Calculated properties

EAM (force field) run on Au7Pb (Fm-3m) finished: shear modulus (Hill average) = 17.81 GPa, Young's modulus (Hill average) = 51.09 GPa, elastic constant C11 = 141.1 GPa, elastic constant C12 = 125.2 GPa, elastic constant C44 = 30.18 GPa, Poisson's ratio (Hill average) = 0.435
MACE-MPA-0 (machine-learned potential) run on Hf2TaVGe2 (Immm) finished: shear modulus (Hill average) = 75.92 GPa, Young's modulus (Hill average) = 197.8 GPa, Poisson's ratio (Hill average) = 0.303, longitudinal speed of sound in a polycrystal = 4.789 km/s, transverse speed of sound in a polycrystal = 2.546 km/s, elastic Debye temperature = 327.2 K
GGA-PBEsol run on RbAuTeSe2 (C2/c), at the lattice parameters of CsAuTeSe2 finished: shear modulus (Hill average) = 6.64 GPa, Young's modulus (Hill average) = 16.73 GPa, Poisson's ratio (Hill average) = 0.260, longitudinal speed of sound in a polycrystal = 1.860 km/s, transverse speed of sound in a polycrystal = 1.059 km/s
SevenNet-l3i5 (machine-learned potential) run on Cu2Al (I4/mmm), on the lattice of Ni2Al finished: shear modulus (Hill average) = 39.28 GPa, Young's modulus (Hill average) = 109.2 GPa, elastic constant C11 = 198.8 GPa, elastic constant C12 = 170.5 GPa, elastic constant C13 = 158.9 GPa, elastic constant C33 = 161.4 GPa
MACE-MPA-0 (machine-learned potential) run on Ca3Sb2P (P-62m) finished: shear modulus (Hill average) = 20.29 GPa, Young's modulus (Hill average) = 51.95 GPa, elastic constant C11 = 59.27 GPa, elastic constant C12 = 27.92 GPa, elastic constant C13 = 21.17 GPa, elastic constant C33 = 101.8 GPa
SevenNet-l3i5+D3(BJ) (machine-learned potential) run on CdHgZn2S4 (Pm) finished: shear modulus (Hill average) = 18.93 GPa, Young's modulus (Hill average) = 51.80 GPa, Poisson's ratio (Hill average) = 0.368, longitudinal speed of sound in a polycrystal = 4.128 km/s, transverse speed of sound in a polycrystal = 1.886 km/s, elastic Debye temperature = 224.8 K
MACE-MPA-0 (machine-learned potential) run on Zr3Ni3Al2Ga (Amm2) finished: shear modulus (Hill average) = 52.99 GPa, Young's modulus (Hill average) = 140.6 GPa, Poisson's ratio (Hill average) = 0.327, longitudinal speed of sound in a polycrystal = 5.572 km/s, transverse speed of sound in a polycrystal = 2.826 km/s, elastic Debye temperature = 374.7 K
MACE-MPA-0 (machine-learned potential) run on cubic inverse perovskite Ca3GeO finished: shear modulus (Hill average) = 46.25 GPa, Young's modulus (Hill average) = 110.8 GPa, elastic constant C11 = 114.8 GPa, elastic constant C12 = 34.35 GPa, elastic constant C44 = 50.78 GPa, Poisson's ratio (Hill average) = 0.198
r2SCAN meta-GGA run on CaLu2O4 (Fd-3m) finished: shear modulus (Hill average) = 50.79 GPa, Young's modulus (Hill average) = 134.5 GPa, elastic constant C11 = 173.2 GPa, elastic constant C12 = 104.0 GPa, elastic constant C44 = 65.74 GPa
PET-OMat-S (machine-learned potential) run on PtZn3 (I4/mmm) finished: shear modulus (Hill average) = 42.27 GPa, Young's modulus (Hill average) = 114.1 GPa, elastic constant C11 = 155.5 GPa, elastic constant C12 = 136.1 GPa, elastic constant C13 = 92.59 GPa, elastic constant C33 = 188.6 GPa
GGA-PBEsol run on BiIn2FeO6 (R3) (remark: not the ground state) finished: shear modulus (Hill average) = 51.95 GPa, Young's modulus (Hill average) = 140.4 GPa, elastic constant C11 = 259.9 GPa, elastic constant C12 = 147.8 GPa, elastic constant C13 = 114.2 GPa, elastic constant C33 = 180.9 GPa
SevenNet-0 (machine-learned potential) run on Rb2SrF2I2 (I4/mmm) finished: shear modulus (Hill average) = 10.83 GPa, Young's modulus (Hill average) = 27.33 GPa, elastic constant C11 = 52.18 GPa, elastic constant C12 = 18.07 GPa, elastic constant C13 = 7.07 GPa, elastic constant C33 = 22.36 GPa
SevenNet-l3i5 (machine-learned potential) run on RbPtF6 (R-3m) finished: shear modulus (Hill average) = 4.79 GPa, Young's modulus (Hill average) = 12.87 GPa, elastic constant C11 = 30.13 GPa, elastic constant C12 = 15.07 GPa, elastic constant C13 = 3.60 GPa, elastic constant C33 = 22.38 GPa
MACE-MPA-0 (machine-learned potential) run on Nb5Ni2 (I4/mmm), on the lattice of Nb5Pd2 finished: shear modulus (Hill average) = 40.97 GPa, Young's modulus (Hill average) = 110.6 GPa, elastic constant C11 = 189.9 GPa, elastic constant C12 = 97.03 GPa, elastic constant C13 = 77.23 GPa, elastic constant C33 = 225.4 GPa
MACE-MPA-0 (machine-learned potential) run on Ti5WMn4 (P4/mmm) finished: shear modulus (Hill average) = 51.07 GPa, Young's modulus (Hill average) = 138.8 GPa, elastic constant C11 = 255.2 GPa, elastic constant C12 = 118.8 GPa, elastic constant C13 = 115.8 GPa, elastic constant C33 = 270.4 GPa
PET-OMat-S (machine-learned potential) run on WCu8 (I4/mmm) finished: shear modulus (Hill average) = 44.36 GPa, Young's modulus (Hill average) = 121.8 GPa, elastic constant C11 = 203.2 GPa, elastic constant C12 = 124.7 GPa, elastic constant C13 = 154.0 GPa, elastic constant C33 = 166.0 GPa
MACE-MPA-0 (machine-learned potential) run on YGe3 (I4/mmm) finished: shear modulus (Hill average) = 24.42 GPa, Young's modulus (Hill average) = 64.29 GPa, elastic constant C11 = 67.56 GPa, elastic constant C12 = 49.95 GPa, elastic constant C13 = 48.32 GPa, elastic constant C33 = 107.6 GPa
PET-OMat-S+D3(BJ) (machine-learned potential) run on Rb4NaI5 (Immm) finished: shear modulus (Hill average) = 5.72 GPa, Young's modulus (Hill average) = 14.79 GPa, Poisson's ratio (Hill average) = 0.294, longitudinal speed of sound in a polycrystal = 2.317 km/s, transverse speed of sound in a polycrystal = 1.253 km/s, elastic Debye temperature = 116.6 K
Stillinger-Weber (force field) run on Cd4ZnS4Se (R3m) finished: shear modulus (Hill average) = 40.23 GPa, Young's modulus (Hill average) = 99.78 GPa, elastic constant C11 = 120.9 GPa, elastic constant C12 = 36.92 GPa, elastic constant C13 = 33.75 GPa, elastic constant C33 = 125.1 GPa
PET-OMat-S (machine-learned potential) run on Fe4CoPt3 (P4/mmm) finished: shear modulus (Hill average) = 77.41 GPa, Young's modulus (Hill average) = 205.3 GPa, elastic constant C11 = 306.3 GPa, elastic constant C12 = 100.9 GPa, elastic constant C13 = 171.7 GPa, elastic constant C33 = 277.9 GPa
EAM (force field) run on AgCu (P4/mmm) (remark: doubtful: it relaxed to a cell whose proportions differ from the given one's by over 8%) finished: shear modulus (Hill average) = 46.15 GPa, Young's modulus (Hill average) = 124.6 GPa, elastic constant C11 = 272.5 GPa, elastic constant C12 = 71.20 GPa, elastic constant C13 = 109.9 GPa, elastic constant C33 = 149.1 GPa
PET-OMat-S (machine-learned potential) run on MoAl2SbO8 (Cmmm) (remark: not the ground state) finished: shear modulus (Hill average) = 117.5 GPa, Young's modulus (Hill average) = 295.4 GPa, Poisson's ratio (Hill average) = 0.257, longitudinal speed of sound in a polycrystal = 8.240 km/s, transverse speed of sound in a polycrystal = 4.710 km/s, elastic Debye temperature = 712.8 K
GGA-PBEsol run on KTlIn2Cl4 (P2/m) finished: shear modulus (Hill average) = 7.02 GPa, Young's modulus (Hill average) = 19.04 GPa, Poisson's ratio (Hill average) = 0.356, longitudinal speed of sound in a polycrystal = 2.765 km/s, transverse speed of sound in a polycrystal = 1.307 km/s
PET-OMat-S (machine-learned potential) run on Mn8V3CrIr4 (Pm-3m) finished: shear modulus (Hill average) = 61.83 GPa, Young's modulus (Hill average) = 165.1 GPa, elastic constant C11 = 204.3 GPa, elastic constant C12 = 148.3 GPa, elastic constant C44 = 104.3 GPa, Poisson's ratio (Hill average) = 0.335
PET-MAD-S 1.6 (machine-learned potential) run on MgPb3Se2Te2 (Cmm2) finished: shear modulus (Hill average) = 19.30 GPa, Young's modulus (Hill average) = 49.18 GPa, Poisson's ratio (Hill average) = 0.274, longitudinal speed of sound in a polycrystal = 2.995 km/s, transverse speed of sound in a polycrystal = 1.671 km/s, elastic Debye temperature = 174.8 K
PET-OMAD-S (machine-learned potential) run on PbN3I (P2_1/m) finished: shear modulus (Hill average) = 10.88 GPa, Young's modulus (Hill average) = 29.07 GPa, Poisson's ratio (Hill average) = 0.336, longitudinal speed of sound in a polycrystal = 2.644 km/s, transverse speed of sound in a polycrystal = 1.313 km/s, elastic Debye temperature = 162.2 K
PET-OMat-S (machine-learned potential) run on Co2Pd3Mn4 (C2/m) finished: shear modulus (Hill average) = 50.40 GPa, Young's modulus (Hill average) = 124.0 GPa, Poisson's ratio (Hill average) = 0.231, longitudinal speed of sound in a polycrystal = 4.031 km/s, transverse speed of sound in a polycrystal = 2.386 km/s, elastic Debye temperature = 328.9 K
rVV10 run on C4Cl4S3 (P-1) finished: shear modulus (Hill average) = 5.74 GPa, Young's modulus (Hill average) = 15.19 GPa, Poisson's ratio (Hill average) = 0.324
PET-OMat-S (machine-learned potential) run on Sr2CoPt3Si4 (P-4m2) finished: shear modulus (Hill average) = 42.65 GPa, Young's modulus (Hill average) = 113.1 GPa, elastic constant C11 = 162.2 GPa, elastic constant C12 = 67.30 GPa, elastic constant C13 = 92.49 GPa, elastic constant C33 = 149.0 GPa
PET-OMAD-S (machine-learned potential) run on InGeP (P3m1) finished: shear modulus (Hill average) = 23.91 GPa, Young's modulus (Hill average) = 62.08 GPa, energy relative to the P63mc structure = -28.22 meV/atom, Poisson's ratio (Hill average) = 0.298, longitudinal speed of sound in a polycrystal = 3.785 km/s, transverse speed of sound in a polycrystal = 2.030 km/s
PET-OMAD-S+D3(BJ) (machine-learned potential) run on MgZn5S3Te3 (P3m1) finished: shear modulus (Hill average) = 23.94 GPa, Young's modulus (Hill average) = 63.63 GPa, elastic constant C11 = 96.30 GPa, elastic constant C12 = 49.32 GPa, elastic constant C13 = 39.43 GPa, elastic constant C33 = 108.6 GPa
PET-OMat-S (machine-learned potential) run on TiNb4Mo (F-43m) finished: shear modulus (Hill average) = 38.71 GPa, Young's modulus (Hill average) = 107.8 GPa, elastic constant C11 = 205.3 GPa, elastic constant C12 = 149.3 GPa, elastic constant C44 = 48.12 GPa, Poisson's ratio (Hill average) = 0.393